[HSE06] tetragonal Ag₄Pd₅ in I4/mmm, tetragonal, neutral vacancy on the Pd sublattice (V_Pd) (next to 6 Ag and 6 Pd), 27-atom supercell, Ag-rich conditions (remark: doubtful: it includes the strain energy of another functional's geometry): energy of formation = 1.04 eV
[r2SCAN+D3(BJ)] monoclinic TiHfSe₃Te in P2₁/m, monoclinic, neutral Cu interstitial (Cuᵢ), vs. pure elements, 24 atoms/cell: energy of formation = 0.31 eV
[HSE06] Ge3Si2C in P3m1, neutral C-on-Ge antisite (next to 3 Ge and 1 Si), 24-atom cell, from the pure elements (remark: doubtful: it includes the strain energy of another functional's geometry): energy of formation = 0.89 eV
[r2SCAN] orthorhombic AgIr₃Sr₂Ge₄ in C222, orthorhombic, neutral vacancy on the Ir sublattice (V_Ir) (4-fold site), vs. pure elements, 30 atoms/cell: energy of formation = 0.57 eV
[r2SCAN] monoclinic NiPd₃Pt₄ in C2/m, monoclinic, neutral Ni-on-Pd antisite defect (Ni_Pd) (next to 2 Ni, 2 Pd and 8 Pt), vs. pure elements, 32 atoms/cell: energy of formation = -0.23 eV
[LAK] trigonal Al₈CaSr₃ in P3m1, trigonal, neutral N interstitial (Nᵢ), vs. pure elements, 36 atoms/cell (remark: doubtful: it includes the strain energy of another functional's geometry): energy of formation = -0.81 eV
[r2SCAN] rhombohedral V₃ZrC₄ in R3̄m, rhombohedral, neutral vacancy on the C sublattice (v_C) (next to 3 V and 3 Zr), vs. pure elements, 32 atoms/cell: energy of formation = 0.52 eV
[HSE06] trigonal InB₃N₄ in P3m1, trigonal, neutral native B interstitial (Bᵢ), vs. pure elements, 32 atoms/cell (remark: doubtful: it includes the strain energy of another functional's geometry): energy of formation = 0.42 eV